According to HISS, the (010) surface of Ga3NPSb in Cm (3.7 Å film) has a computed band gap Eg of 2.78 eV.
According to r²SCAN, Hf replacing Ba (Hf(Ba)) (5-fold site) in Au3Ba4 in No. 2 (substitution level 1/20) has a DOS near EF (about ±0.4 eV) of 0.789 states/eV per atom.
According to r²SCAN, a neutral C-on-Ge antisite (C(Ge)) (next to 3 Ge and 1 Si) in CGe3Si2 in No. 156 (24 atoms per supercell) has an average outward movement of the atoms coordinating the defect site of -0.303 Å and a largest displacement of a host atom of 0.457 Å.
At the ωB97X level, a neutral S-site vacancy (V(S)) (site 1 of 8) in Cd3HgS4 in No. 1 (32 atoms per supercell) shows a computed largest Eg near the Fermi energy of 6.552 eV and a computed energy of the lowest unoccupied state relative to the highest occupied state of 6.552 eV.
According to HSE06, Ni substituting for Zr in Zr3O in P6322 (1 in 18) has a DOS near EF (about ±0.4 eV) of 0.445 states/eV per atom.
According to PBEsol, the (101) surface of SrRh2As2 in I4/mmm (15.2 Å film) has a surface energy per unit area of 0.96 J/m^2.
At the PBEsol+DMFT level, Ga replacing Al (Ga(Al)) in Heusler AlCo2Ti in No. 225 (substitution level 1/8) shows a max. long-lived d moment (PM state) of 0.363 μB and a max. instantaneous d moment of 1.581 μB.
According to HISS, a BiCa2F(001) slab in No. 14 (film thickness 3.4 Å) (remark: doubtful: it includes the strain energy of another functional's geometry) has a surface energy per unit area of 0.44 J/m^2.